Relaxed structures from a DFT study of B at the coincidence interface of Rh(111) with β-Si3N4(0001)

They can include metastable forms and reference structures, such as a clean host or a free molecule. Learned potentials proposed many of the starting structures, and made any amorphous part.

A slab (N96Rh125Si72), relaxed in r2SCAN with the first 67 atoms held:
293
Lattice="13.4368 0 0 -6.7184 11.6366 0 0 0 34" pbc="T T F"
N 11.208 1.063 15.329
N 2.041 1.396 15.323
N 6.912 1.42 15.329
N 4.489 4.951 15.323
N 0.187 5.293 15.323
N 8.804 5.268 15.328
N -2.246 8.872 15.328
N 6.876 9.137 15.328
N 2.033 9.157 15.329
Si 5.164 1.599 15.392
Si -1.199 2.487 15.392
Si 9.484 3.669 15.429
Si -1.53 5.523 15.445
Si 5.546 6.323 15.445
Si 2.751 7.554 15.392
Si 5.152 9.348 15.429
Si -1.201 10.26 15.429
Si -4.018 11.432 15.445
N -2.229 3.907 15.501
N 4.496 7.736 15.501
N -2.269 11.634 15.501
N 2.239 3.88 16.629
N 8.957 0.001 16.717
Si 1.521 2.249 16.732
N -0.155 2.424 16.71
N 4.697 2.535 16.71
Si 4.01 4.074 16.732
Si 1.185 5.317 16.732
N 2.175 6.682 16.71
N -4.48 7.759 16.713
Si 10.708 0.245 16.761
Si 7.87 1.396 16.761
N 9.006 2.753 16.848
Si 8.342 6.039 16.802
N 6.59 6.101 16.846
N -1.86 6.539 16.846
Si -2.683 8.087 16.802
Si 7.775 9.151 16.802
Si 1.574 9.999 16.761
N 4.597 10.22 16.848
N -0.169 10.304 16.848
N -4.733 10.638 16.846
Rh 6.217 4.757 18.527
Rh -0.51 6.887 18.527
Rh -5.709 11.633 18.527
Rh 10.272 2.327 18.563
Rh 8.904 4.658 18.646
Rh -1.767 9.263 18.646
Rh 3.595 9.336 18.563
Rh 6.298 9.356 18.646
Rh -0.433 11.614 18.563
Rh -0.466 2.344 18.696
Rh 4.921 2.306 18.696
Rh 2.261 6.99 18.696
Rh 3.647 0.03 18.823
Rh 8.957 0.001 18.842
Rh 11.728 0.05 18.779
Rh 7.529 2.376 18.779
Rh -1.799 4.586 18.823
Rh -3.114 6.835 18.813
Rh 4.869 7.025 18.823
Rh 7.474 7.038 18.813
Rh 0.896 9.214 18.779
Rh -4.362 9.404 18.813
Rh 2.267 2.317 18.878
Rh 0.871 4.637 18.878
Rh 3.578 4.686 18.878
N 10.971 3.187 6.255
N 4.262 7.077 6.256
N -2.464 10.946 6.258
N 2.04 1.247 6.735
N 7.009 1.955 6.716
N 8.761 5.131 6.74
N 0.281 5.824 6.718
N 2.041 9.01 6.733
N 7.006 9.704 6.722
N 11.678 0.475 6.77
Si 12.04 2.136 6.841
N 4.962 4.362 6.771
Si 5.325 6.023 6.849
N -1.761 8.234 6.776
Si -1.398 9.895 6.848
Si 9.564 3.729 6.907
Si 2.848 7.611 6.9
Si -3.874 11.485 6.908
Si 5.724 2.849 7.059
Si -1 6.721 7.067
Si 5.723 10.6 7.065
Si 1.525 2.18 8.012
N 2.159 3.867 7.976
Si 8.245 6.061 8.018
N 8.877 7.746 7.983
Si 1.524 9.941 8.011
N 2.159 11.626 7.973
Si 7.903 1.471 8.07
N -0.259 2.431 8.091
Si 1.181 5.348 8.069
N 6.461 6.312 8.101
Si 7.901 9.227 8.077
N -0.259 10.189 8.098
Si 10.574 0.127 8.201
Si 3.857 4.008 8.2
Si -2.863 7.886 8.209
N 4.631 2.453 8.286
N 9.067 2.757 8.264
N -2.089 6.333 8.3
N 2.348 6.635 8.253
N 4.631 10.21 8.296
N -4.37 10.513 8.266
N 11.174 1.029 9.585
N 1.972 1.41 9.577
N 6.945 1.428 9.579
Si 5.198 1.562 9.636
Si -1.216 2.453 9.585
Si 9.44 3.693 9.65
N 11.192 3.864 9.592
N 4.456 4.909 9.586
N 0.225 5.307 9.581
N 8.69 5.29 9.583
Si 5.504 6.331 9.598
Si 2.72 7.572 9.639
N 4.473 7.742 9.591
N -2.263 8.788 9.593
N 1.971 9.169 9.575
N 6.944 9.185 9.587
Si 5.198 9.319 9.646
Si -1.216 10.21 9.595
N -2.245 11.621 9.591
Si -1.521 5.442 9.65
Si -3.998 11.449 9.652
Si 10.702 0.174 11.041
Si 7.92 1.415 11.021
Si 1.52 2.263 11.011
N -0.236 2.438 11.021
N 2.238 3.872 11.011
Si 3.985 4.055 11.041
Si 1.199 5.295 11.023
Si 8.239 6.143 11.018
N 6.484 6.317 11.038
N 8.957 7.75 11.017
Si -2.735 7.934 11.05
Si 7.917 9.172 11.03
Si 1.519 10.023 11.01
N -0.237 10.197 11.034
N 2.238 11.629 11.007
N 4.713 2.45 11.06
N 8.937 2.849 11.084
N -2.006 6.331 11.079
N 2.217 6.728 11.07
N 4.712 10.207 11.074
N -4.502 10.605 11.087
N 11.214 1.021 12.473
N 1.99 1.41 12.468
N 6.942 1.427 12.473
Si 5.188 1.603 12.501
Si -1.206 2.462 12.481
Si 9.443 3.692 12.518
N 11.191 3.88 12.522
N 4.502 4.902 12.473
N 0.219 5.311 12.473
N 8.714 5.293 12.476
Si -1.531 5.489 12.527
Si 5.519 6.337 12.507
Si 2.724 7.57 12.5
N 4.476 7.754 12.521
N -2.223 8.784 12.481
N 1.991 9.174 12.467
N 6.938 9.182 12.481
Si 5.188 9.36 12.519
Si -1.207 10.22 12.499
Si -4.001 11.444 12.526
N -2.249 11.633 12.521
N 8.959 0 13.935
Si 10.707 0.183 13.914
Si 7.924 1.421 13.911
Si 1.521 2.268 13.905
N -0.229 2.452 13.917
N 4.709 2.458 13.928
N 2.24 3.879 13.922
Si 3.993 4.064 13.911
Si 1.202 5.302 13.908
Si 8.255 6.145 13.92
N 2.231 6.728 13.93
N -4.478 7.758 13.943
Si -2.732 7.958 13.927
Si 7.91 9.168 13.924
Si 1.521 10.031 13.907
N -0.227 10.22 13.948
N 8.958 2.843 13.962
N 6.506 6.318 13.956
N -2.007 6.358 13.968
N 4.699 10.212 13.96
N -4.506 10.599 13.97
Rh 11.618 1.544 20.849
Rh 2.249 8.556 20.85
Rh 0.89 1.524 20.922
Rh 6.286 1.527 20.85
Rh 4.947 3.885 20.922
Rh 0.877 6.217 20.921
Rh 8.921 6.185 20.914
Rh -3.104 8.508 20.913
Rh 4.916 8.554 20.949
Rh 7.617 8.569 20.913
Rh 3.631 1.54 20.979
Rh 8.952 1.556 20.958
Rh -0.479 3.837 20.979
Rh 2.238 3.872 21.032
Rh 7.598 3.891 20.963
Rh 10.287 3.852 20.952
Rh -1.786 6.184 20.962
Rh 3.564 6.249 20.979
Rh 6.25 6.205 20.964
Rh -0.454 8.508 20.964
Rh 0.889 10.849 20.957
Rh -4.467 10.873 20.963
Rh -1.767 10.855 20.953
Rh 3.593 10.857 20.961
Rh 6.292 10.863 20.966
Rh -0.441 0.771 23.133
Rh 2.244 0.773 23.149
Rh 4.942 0.772 23.14
Rh 7.616 0.775 23.129
Rh 10.303 0.767 23.128
Rh 6.266 3.104 23.133
Rh 8.947 3.104 23.144
Rh 11.637 3.083 23.143
Rh -0.449 5.42 23.149
Rh 4.921 5.428 23.148
Rh 10.289 5.416 23.131
Rh 0.89 7.746 23.134
Rh 3.574 7.767 23.14
Rh 6.268 7.768 23.129
Rh 8.957 7.752 23.093
Rh -3.122 10.074 23.131
Rh -0.45 10.068 23.144
Rh 2.234 10.079 23.129
Rh 4.938 10.086 23.145
Rh 0.886 3.099 23.166
Rh 3.585 3.09 23.167
Rh 2.244 5.433 23.165
Rh 7.595 5.434 23.152
Rh -1.791 7.733 23.152
Rh -5.806 10.091 23.155
Rh -0.458 2.318 25.312
Rh 2.241 2.321 25.339
Rh 4.934 2.316 25.312
Rh 7.611 2.316 25.323
Rh 10.294 2.318 25.304
Rh -1.798 4.644 25.324
Rh 0.894 4.646 25.338
Rh 3.58 4.65 25.337
Rh 6.268 4.643 25.323
Rh 8.953 4.648 25.319
Rh -3.144 6.972 25.298
Rh -0.443 6.977 25.323
Rh 2.241 6.987 25.311
Rh 4.925 6.983 25.323
Rh 7.614 6.986 25.297
Rh -4.472 9.298 25.3
Rh -1.789 9.3 25.32
Rh 0.9 9.304 25.324
Rh 3.584 9.31 25.304
Rh 6.272 9.305 25.32
Rh -5.828 11.635 25.324
Rh -3.129 11.627 25.324
Rh -0.444 11.628 25.304
Rh 2.239 11.63 25.312
Rh 4.924 11.635 25.324
Rh 0.895 1.548 27.476
Rh 3.587 1.544 27.479
Rh 6.271 1.544 27.472
Rh 8.954 1.545 27.47
Rh 11.64 1.551 27.471
Rh -0.455 3.874 27.481
Rh 2.239 3.876 27.492
Rh 4.926 3.875 27.475
Rh 7.612 3.878 27.477
Rh 10.298 3.877 27.475
Rh -1.791 6.205 27.46
Rh 0.896 6.205 27.474
Rh 3.584 6.209 27.479
Rh 6.272 6.202 27.46
Rh 8.956 6.206 27.46
Rh -3.139 8.528 27.462
Rh -0.449 8.528 27.479
Rh 2.243 8.533 27.471
Rh 4.927 8.532 27.475
Rh 7.617 8.529 27.463
Rh -4.483 10.858 27.462
Rh -1.791 10.856 27.476
Rh 0.899 10.858 27.471
Rh 3.581 10.862 27.472
Rh 6.271 10.859 27.478

A slab (BN96Rh125Si72, net moment 1 μB), relaxed in r2SCAN with the first 67 atoms held:
294
Lattice="13.4368 0 0 -6.7184 11.6366 0 0 0 34" pbc="T T F"
N 11.208 1.063 15.329
N 2.041 1.396 15.323
N 6.912 1.42 15.329
N 4.489 4.951 15.323
N 0.187 5.293 15.323
N 8.804 5.268 15.328
N -2.246 8.872 15.328
N 6.876 9.137 15.328
N 2.033 9.157 15.329
Si 5.164 1.599 15.392
Si -1.199 2.487 15.392
Si 9.484 3.669 15.429
Si -1.53 5.523 15.445
Si 5.546 6.323 15.445
Si 2.751 7.554 15.392
Si 5.152 9.348 15.429
Si -1.201 10.26 15.429
Si -4.018 11.432 15.445
N -2.229 3.907 15.501
N 4.496 7.736 15.501
N -2.269 11.634 15.501
N 2.239 3.88 16.629
N 8.957 0.001 16.717
Si 1.521 2.249 16.732
N -0.155 2.424 16.71
N 4.697 2.535 16.71
Si 4.01 4.074 16.732
Si 1.185 5.317 16.732
N 2.175 6.682 16.71
N -4.48 7.759 16.713
Si 10.708 0.245 16.761
Si 7.87 1.396 16.761
N 9.006 2.753 16.848
Si 8.342 6.039 16.802
N 6.59 6.101 16.846
N -1.86 6.539 16.846
Si -2.683 8.087 16.802
Si 7.775 9.151 16.802
Si 1.574 9.999 16.761
N 4.597 10.22 16.848
N -0.169 10.304 16.848
N -4.733 10.638 16.846
Rh 6.217 4.757 18.527
Rh -0.51 6.887 18.527
Rh -5.709 11.633 18.527
Rh 10.272 2.327 18.563
Rh 8.904 4.658 18.646
Rh -1.767 9.263 18.646
Rh 3.595 9.336 18.563
Rh 6.298 9.356 18.646
Rh -0.433 11.614 18.563
Rh -0.466 2.344 18.696
Rh 4.921 2.306 18.696
Rh 2.261 6.99 18.696
Rh 3.647 0.03 18.823
Rh 8.957 0.001 18.842
Rh 11.728 0.05 18.779
Rh 7.529 2.376 18.779
Rh -1.799 4.586 18.823
Rh -3.114 6.835 18.813
Rh 4.869 7.025 18.823
Rh 7.474 7.038 18.813
Rh 0.896 9.214 18.779
Rh -4.362 9.404 18.813
Rh 2.267 2.317 18.878
Rh 0.871 4.637 18.878
Rh 3.578 4.686 18.878
N 11.009 3.121 6.258
N 3.935 7.262 6.316
N -2.451 11.006 6.251
B 3.758 8.745 6.382
Si 5.411 6.178 6.58
N 11.586 0.323 6.741
N 2.049 1.274 6.696
N 6.975 2.044 6.711
N -1.736 8.302 6.727
Si 11.995 1.952 6.808
N 4.852 4.481 6.777
N 8.854 5.141 6.754
N 0.651 6.281 6.807
N 2.274 8.931 6.797
N 6.79 9.5 6.774
Si -1.387 9.969 6.843
Si 5.266 10.116 6.809
Si 9.613 3.713 6.898
Si 2.28 7.217 6.933
Si -3.887 11.507 6.89
Si 5.692 2.969 7.025
Si -0.871 6.897 7.076
N 8.879 0.004 7.954
Si 7.885 1.504 8.04
Si 1.487 2.137 7.999
N 2.131 3.835 7.989
Si 8.213 6.07 7.983
N 8.882 7.748 7.967
Si 7.813 9.223 8.043
N -0.29 2.364 8.056
N 6.428 6.33 8.068
Si 1.606 9.986 8.06
N -0.196 10.147 8.067
Si 10.615 0.11 8.215
Si 3.858 4.054 8.202
N -1.946 6.356 8.234
Si -2.87 7.887 8.166
N -4.42 10.516 8.212
N 4.633 2.5 8.266
N 9.067 2.756 8.252
Si 1.237 5.274 8.257
N 4.519 10.18 8.411
N 2.411 6.5 8.457
N -2.241 11.611 9.531
N 11.159 1.039 9.602
N 1.968 1.396 9.564
N 6.939 1.426 9.557
Si 5.191 1.574 9.598
Si -1.229 2.44 9.561
Si 9.42 3.7 9.631
N 11.179 3.869 9.563
N 4.457 4.907 9.607
N 0.196 5.273 9.622
N 8.686 5.303 9.565
Si -1.543 5.432 9.645
Si 5.521 6.319 9.566
N 4.51 7.741 9.642
N -2.252 8.777 9.558
N 1.964 9.132 9.58
N 6.947 9.195 9.61
Si -1.203 10.204 9.578
Si -4.01 11.429 9.617
Si 2.796 7.566 9.718
Si 5.209 9.336 9.683
Si 10.702 0.17 11.047
Si 7.915 1.413 11.004
Si 1.513 2.253 10.999
N -0.242 2.443 11.004
N 4.707 2.436 11.046
N 2.237 3.869 11.008
Si 3.995 4.049 11.042
Si 8.234 6.144 11.008
N 6.488 6.304 11.034
N 8.96 7.751 11.015
Si -2.741 7.941 11.034
Si 7.92 9.172 11.029
Si 1.519 10.014 11.017
N -0.237 10.188 11.022
N 2.233 11.619 10.995
N 8.927 2.853 11.071
Si 1.208 5.29 11.071
N -2.01 6.335 11.058
N 2.216 6.729 11.12
N 4.714 10.211 11.117
N -4.484 10.598 11.071
N 11.206 1.028 12.477
N 1.984 1.405 12.46
N 6.943 1.424 12.463
Si 5.189 1.599 12.489
Si -1.209 2.462 12.472
Si 9.436 3.691 12.509
N 11.187 3.881 12.507
N 4.505 4.894 12.476
N 0.21 5.31 12.488
N 8.721 5.296 12.47
Si -1.543 5.489 12.522
Si 5.525 6.332 12.5
Si 2.731 7.573 12.535
N 4.48 7.752 12.545
N -2.22 8.781 12.469
N 1.989 9.172 12.476
N 6.946 9.183 12.488
Si 5.196 9.36 12.539
Si -1.208 10.218 12.493
Si -3.998 11.442 12.514
N -2.246 11.63 12.506
N 8.957 0.002 13.934
Si 10.706 0.185 13.915
Si 7.922 1.423 13.905
Si 1.518 2.264 13.9
N -0.232 2.453 13.911
N 4.709 2.452 13.922
N 2.24 3.876 13.918
Si 3.996 4.06 13.911
Si 1.202 5.298 13.919
Si 8.257 6.144 13.917
N 2.228 6.723 13.946
N -4.475 7.757 13.943
Si -2.733 7.959 13.923
Si 7.914 9.169 13.926
Si 1.52 10.035 13.911
N -0.23 10.22 13.944
N 8.956 2.845 13.957
N 6.508 6.314 13.956
N -2.008 6.358 13.963
N 4.699 10.215 13.972
N -4.5 10.6 13.965
Rh 11.618 1.544 20.849
Rh 0.89 1.524 20.922
Rh 6.286 1.527 20.85
Rh 4.947 3.885 20.922
Rh 0.877 6.217 20.921
Rh 8.921 6.185 20.914
Rh -3.104 8.508 20.913
Rh 2.249 8.556 20.85
Rh 4.916 8.554 20.949
Rh 7.617 8.569 20.913
Rh 3.631 1.54 20.979
Rh 8.952 1.556 20.958
Rh -0.479 3.837 20.98
Rh 2.238 3.872 21.032
Rh 7.598 3.891 20.963
Rh 10.287 3.852 20.952
Rh -1.786 6.184 20.962
Rh 3.564 6.249 20.979
Rh 6.25 6.205 20.963
Rh -0.454 8.508 20.964
Rh 0.889 10.849 20.957
Rh -4.467 10.873 20.963
Rh -1.767 10.855 20.953
Rh 3.593 10.857 20.96
Rh 6.292 10.863 20.966
Rh -0.441 0.771 23.133
Rh 2.244 0.773 23.149
Rh 4.942 0.772 23.14
Rh 7.616 0.775 23.129
Rh 10.303 0.767 23.128
Rh 6.266 3.104 23.133
Rh 8.947 3.104 23.144
Rh 11.637 3.083 23.143
Rh -0.449 5.42 23.149
Rh 4.921 5.428 23.148
Rh 10.289 5.416 23.131
Rh 0.89 7.746 23.134
Rh 3.574 7.767 23.14
Rh 6.268 7.768 23.129
Rh 8.957 7.752 23.093
Rh -3.122 10.074 23.131
Rh -0.45 10.068 23.144
Rh 2.234 10.079 23.129
Rh 4.938 10.086 23.145
Rh 0.886 3.099 23.166
Rh 3.585 3.09 23.167
Rh 2.244 5.433 23.165
Rh 7.595 5.434 23.152
Rh -1.791 7.733 23.152
Rh -5.806 10.091 23.155
Rh -0.458 2.318 25.312
Rh 2.241 2.321 25.339
Rh 4.934 2.316 25.312
Rh 7.611 2.316 25.323
Rh 10.294 2.318 25.304
Rh -1.798 4.644 25.324
Rh 0.894 4.646 25.338
Rh 3.58 4.65 25.336
Rh 6.268 4.643 25.323
Rh 8.953 4.648 25.319
Rh -3.144 6.972 25.298
Rh -0.443 6.977 25.323
Rh 2.241 6.987 25.311
Rh 4.925 6.983 25.323
Rh 7.614 6.986 25.297
Rh -4.472 9.298 25.3
Rh -1.789 9.3 25.32
Rh 0.9 9.304 25.324
Rh 3.584 9.31 25.304
Rh 6.272 9.305 25.32
Rh -5.828 11.635 25.324
Rh -3.129 11.627 25.324
Rh -0.444 11.628 25.304
Rh 2.239 11.63 25.312
Rh 4.924 11.635 25.324
Rh 0.895 1.548 27.476
Rh 3.587 1.544 27.479
Rh 6.271 1.544 27.472
Rh 8.955 1.545 27.47
Rh 11.64 1.551 27.471
Rh -0.455 3.874 27.481
Rh 2.239 3.876 27.492
Rh 4.927 3.875 27.475
Rh 7.612 3.878 27.477
Rh 10.298 3.877 27.475
Rh -1.791 6.205 27.46
Rh 0.896 6.205 27.474
Rh 3.584 6.209 27.479
Rh 6.272 6.202 27.46
Rh 8.956 6.206 27.46
Rh -3.139 8.528 27.462
Rh -0.449 8.528 27.479
Rh 2.243 8.533 27.471
Rh 4.927 8.532 27.475
Rh 7.617 8.529 27.463
Rh -4.483 10.858 27.462
Rh -1.791 10.856 27.476
Rh 0.899 10.858 27.471
Rh 3.581 10.862 27.472
Rh 6.271 10.859 27.478
